According to r2SCAN+SOC, SrCaGe (Pnma) (remark: The undoped crystal's own electrons and holes change the coefficient by 10 μV/K or more up to 10¹⁸ per cm³ at 600 K and up to 10¹⁹ at 900 K, and the second set's often at heavier doping and lower temperature too. Those values, of which some even have their sign reversed, hang on the gap, and on giving electrons and holes the same relaxation time. r2SCAN usually makes a gap too narrow. HSE06 gives these bands a gap of 0.86 eV) has a number density of carriers of each sign without doping at 600 K of 5.5e+16 cm⁻³ and a number density of carriers of each sign without doping at 900 K of 1.3e+18 cm⁻³.
According to HSE06+SOC, LaInTe2 (Amm2) has a number density of carriers of each sign without doping at room temperature of 3.8e+15 cm⁻³, a number density of carriers of each sign without doping at 600 K of 6.1e+17 cm⁻³ and a number density of carriers of each sign without doping at 900 K of 4.7e+18 cm⁻³.